Within PBEsol, quasi-harmonic to first order, K2CuP in Cmcm is found to have a PBEsol coefficient of linear thermal expansion (CLTE) at room temperature, averaged over the three axes of 29.8 ×10⁻⁶ K⁻¹, a Grüneisen γ (PBEsol, 300 K) of 1.41 and an isochoric thermal pressure coefficient at room temperature calculated with the PBEsol functional of 2.17 MPa/K.
Within PBEsol, quasi-harmonic to first order, Zr4RuOsSi4 in Cm is found to have a PBEsol coefficient of linear thermal expansion (CLTE) at room temperature, averaged over the three axes of 6.7 ×10⁻⁶ K⁻¹, a DFT-PBEsol average linear TEC in the range 300–1000 K of 7.3 ×10⁻⁶ K⁻¹, a Grüneisen γ (PBEsol, 300 K) of 1.55 and an isochoric thermal pressure coefficient at room temperature calculated with the PBEsol functional of 3.46 MPa/K.
beta-LiPb in Pm-3m was studied in PBEsol, quasi-harmonic to first order, where its PBEsol coefficient of linear thermal expansion (CLTE) at room temperature, averaged over the three axes equals 28.6 ×10⁻⁶ K⁻¹, its Grüneisen γ (PBEsol, 300 K) equals 1.66 and its isochoric thermal pressure coefficient at room temperature calculated with the PBEsol functional equals 2.99 MPa/K.
Within PBEsol, quasi-harmonic to first order, half-Heusler DyPdBi is found to have a PBEsol coefficient of linear thermal expansion (CLTE) at room temperature, averaged over the three axes of 11.0 ×10⁻⁶ K⁻¹, a DFT-PBEsol average linear TEC in the range 300–1000 K of 11.3 ×10⁻⁶ K⁻¹, a Grüneisen γ (PBEsol, 300 K) of 1.77 and an isochoric thermal pressure coefficient at room temperature calculated with the PBEsol functional of 2.96 MPa/K.
Yb2Pb in P63/mmc was studied in PBEsol, quasi-harmonic to first order, where its PBEsol coefficient of linear thermal expansion (CLTE) at room temperature, averaged over the three axes equals 19.9 ×10⁻⁶ K⁻¹, its Grüneisen γ (PBEsol, 300 K) equals 1.61 and its isochoric thermal pressure coefficient at room temperature calculated with the PBEsol functional equals 2.41 MPa/K.
Within PBEsol, quasi-harmonic to first order, PmRu2P2 in I4/mmm is found to have a PBEsol coefficient of linear thermal expansion (CLTE) at room temperature, averaged over the three axes of 9.3 ×10⁻⁶ K⁻¹, a DFT-PBEsol average linear TEC in the range 300–1000 K of 10.0 ×10⁻⁶ K⁻¹ and a Grüneisen γ (PBEsol, 300 K) of 1.78.
Within PBEsol, quasi-harmonic to first order, BaPd5P3 in Cmcm is found to have a PBEsol coefficient of linear thermal expansion (CLTE) at room temperature, averaged over the three axes of 13.3 ×10⁻⁶ K⁻¹, a DFT-PBEsol average linear TEC in the range 300–1000 K of 14.0 ×10⁻⁶ K⁻¹, a Grüneisen γ (PBEsol, 300 K) of 2.26 and an isochoric thermal pressure coefficient at room temperature calculated with the PBEsol functional of 5.20 MPa/K.
BaTaNbO6 in P-6 was studied in PBEsol, quasi-harmonic to first order, where its PBEsol coefficient of linear thermal expansion (CLTE) at room temperature, averaged over the three axes equals 4.7 ×10⁻⁶ K⁻¹, its DFT-PBEsol average linear TEC in the range 300–1000 K equals 5.6 ×10⁻⁶ K⁻¹, its Grüneisen γ (PBEsol, 300 K) equals 0.54 and its isochoric thermal pressure coefficient at room temperature calculated with the PBEsol functional equals 1.12 MPa/K.